Simulation summary

According to r2SCAN with HSE06 band edges, the Ptᵢ defect in ordered Hf₀.₅Zr₀.₅O₂ [P2₁] (chemically ordered alloy) (remark: a further charge may be stable; a lower state may be missing) has a highest stable charge state of 4 e and a lowest stable defect charge state of -4 e. At the HSE06 level, the Ta_Ti defect in rutile titanium dioxide (charge 0, spin 1/2, about C2v symmetry, nucleus: Ta with 6 O at 1.96 to 1.99 Å, part of the defect, 8.86 Å from the atom with the most spin) (remark: transition-metal guests' couplings missed their lab check; the defect's images may have set the spin's place; the PAW potential made test molecules' isotropic parts too large; the isotropic part lacks core polarization; in a test radical the isotropic part was over 25% off the all-electron value) shows a ¹⁸¹Ta principal hyperfine constant of smallest magnitude of 1.84 MHz, a tantalum-181 hyperfine A-tensor principal value of intermediate magnitude of 1.84 MHz and a principal ¹⁸¹Ta hyperfine coupling constant (largest in magnitude) of 1.90 MHz. At the r2SCAN+rVV10 level, titanium-doped Hf₀.₅Zr₀.₅O₂ in the polar Pca2_1 phase, Ti on 12.5% of cation sites (epitaxially strained to the (111) plane of the polar phase at -2% biaxial strain, in its own lowest-energy orientation, single Hf₁₄Zr₁₄Ti₄O₆₄ SQS) shows an effective CN of Ti of 6.3, a d_mean(Ti), bond length of 2.015 Å, an effective CN of Hf of 6.8, a d_mean(Hf), bond length of 2.114 Å, an effective CN of Zr of 6.7 and a d_mean(Zr), bond length of 2.127 Å. At the PW6B95-D3(BJ)//ωB97X-D3(BJ) level, the gas-phase Ir(C₂H₄)(acac) + CH₄ oxidative addition yielding IrH(C₂H₄)(acac)(CH₃) (acac: acetylacetonate) (remark: the same calculation in ωB97M-V missed its lab check on transition metals' reaction enthalpies) shows a ΔH_rxn at 298 K of -81.7 kJ mol⁻¹. According to r2SCAN+rVV10, a Ti atom (in C9H21O3Ti; bonded to 3 O, and to 3 O of the surface) of the adsorbed product of the step O-H* + Ti(OiPr)4 → O-Ti(OiPr)3* + iPrOH on amorphous Ta₂O₅ with 4.7 OH groups/nm² (0.79 nm⁻² coverage) (remark: one small patch, and a learned potential made the glass; the surface is metastable, as it has a lower form; the product may have lower forms) has a minimum Ti–O bond length of 1.82 Å, a longest Ti–O bond length of 1.85 Å, a smallest r(Ti–O) to a substrate atom of 2.13 Å, a maximum bond length r_max(Ti–O_surf) of 2.23 Å and a height along the surface normal, measured from the adsorbate-free slab's topmost heavy atom of -0.5 Å. According to HSE06, the C_B–Si_B center in zinc-blende boron nitride (charge +1, spin 1/2, about Cs symmetry, nucleus: B with 4 N at 1.54 to 1.57 Å, 2.32 Å from the atom with the most spin) (remark: this charge is never the stable one) has a ¹¹B nuclear quadrupole coupling eQV_zz/h of 0.32 MHz, an asymmetry of the EFG tensor of 0.67, a local spin population from Voronoi analysis of 0.019 electrons, a site-projected net spin of s character (PAW sphere) of 0.003 electrons and a spin-up minus spin-down p occupation in the atom's PAW sphere of 0.006 electrons. According to r²SCAN, O interstitial near the amorphous ZrO₂/amorphous Al₂O₃ interface (distance to interface 1 = 5.3 Å, in a-ZrO₂, CN(Zr) = 3 at q = +2, CN(Zr) = 3 at q = -2) (remark: one site in one model; a metastable level in HSE06; its depth differs with its charge; the same calculation in HSE06 missed its lab check) has an Et − Ev (0/-1), a-ZrO₂ of 1.50 eV. At the r2SCAN with HSE06 band edges level, Co on La's site in hexagonal La2O3 [P-3m1] (remark: this method missed its lab check on levels) shows a no-phonon line energy for electron trapping by the defect in charge state 0 of 2.86 eV, a reorganization energy for electron capture by the q = 0 defect of 1.04 eV, an average phonon energy for electron capture in charge state 0 of 64 meV, a lower bound on the Huang–Rhys factor S for electron capture in charge state 0 of 16.1, a classical barrier for electron capture by multiphonon emission at a center of charge 0 of 0.80 eV and an emission FWHM at room temperature for electron capture in charge state 0 of 0.66 eV. At the r2SCAN molecular dynamics level, the recoil ejection of O from the surface of initially bare TiN(100), then modified (N replaced by 2 O: 2.8 per nm²) (kick along the outward normal to the O atom, which has 1 O-Ti bond to the surface and is outermost, 0.71 nm² cell at 0 K) (remark: not checked against measurements) shows a threshold recoil energy Eth of 8.33 eV and a ratio of threshold recoil energy to frozen-atom removal energy of 1.12. At the rev-vdW-DF2 level, the dissociation of adsorbed SiClF₂ into adsorbed SiF₂ and Cl on the Si/Ti-terminated Ti₅Si₃(0001) surface (remark: this method missed its lab check; the program warned about an electronic state) shows an energy barrier for the surface reaction from the adsorbed initial state of 0.78 eV. According to rev-vdW-DF2, the band of the Se-H stretch of SeH bonded to Hf (one mode per cell) at the reacting site after the step O-HfCl3* + H2Se → O-HfCl2(SeH)* + HCl (earlier: HfCl4 binds at O-H and loses Cl as HCl) on SiO₂(101) (α-cristobalite, 4.9 single silanols/nm²) (cell covering 1.6 square nanometres) (remark: such values missed their lab check in r2SCAN+rVV10; the product may have lower forms) has a ν̃_harm of 2300 cm⁻¹. At the r2SCAN ΔSCF on r2SCAN+rVV10 geometries level, a surface N atom (bonded to 2 Si, and to Ge of the adsorbate; 0.3 Å below the adsorbate-free surface's top heavy atom) beside reacted GeH4 (split into GeH3 (on N and Si) and H (on Si)) on pristine (0001) facet of β-phase Si₃N₄ (0.67 nm⁻² coverage) (remark: its lab check passed, but had no case like this; the surface is metastable, as it has a lower form; other products may be lower) shows a N 1s binding energy (referenced to the vacuum level of the adsorbate-free surface, calibrated to one measured line) of 403.47 eV, a ΔBE(N 1s) vs. the substrate peak of 0.84 eV, an initial-state contribution to the substrate-referenced nitrogen 1s binding-energy shift of 0.88 eV and a final-state relaxation term in BE(N 1s) − BE(substrate N 1s) of -0.04 eV. According to harmonic transition-state theory on RPBE//rev-vdW-DF2, the reaction SiH3N(CH3)2* → N(CH3)2* + SiH3* on Co/Si-terminated CoSi(100) precovered with 3.2 Me-amd per nm² (1.56 nm² cell, Me-amd: N,N'-dimethylacetamidinate) (remark: the layer has a lower arrangement that the search missed; only an estimate, as no saddle converged; may be too fast, as any rise to the separated fragments isn't counted) has a common logarithm of the reaction probability per surface collision from the gas phase at 300 °C, layer blocking not included of -27.9. According to harmonic transition-state theory on r2SCAN+rVV10//rev-vdW-DF2, the reaction OH* → H* + O* on Al/Cu-terminated η2-CuAl(001) (axes b < c < a) (remark: the same calculation in rev-vdW-DF2 missed its lab check on barriers) has a log10 of the forward rate constant in s⁻¹ at 200 °C of 3.6, a log10 of the forward rate constant in s⁻¹ at 300 °C of 5.2, a log10 of the forward rate constant in s⁻¹ at 400 °C of 6.4 and a log₁₀(k_−1/s⁻¹), reverse step, per site with θ = 1 for each reacting adsorbate, T = 300 °C of 5.1. According to r2SCAN on HSE06 geometries, the Al_Y defect in cubic yttria (charge +2, spin 1, on the Y site with 6 O at a mean 2.28 Å, about C2 symmetry, nucleus: Y with 6 O at 2.24 to 2.37 Å, 4.96 Å from the atom with the most spin, mean of 2 alike) has a local spin population from Voronoi analysis of 0.002 electrons. At the rev-vdW-DF2 level, atomic Ge on a single PtSe₂ sheet (1T polytype, isolated adatom) (remark: not checked against measurements) shows an adatom adsorption energy, E_ads = E(slab+atom) − E(slab) − E(atom) of -2.417 eV.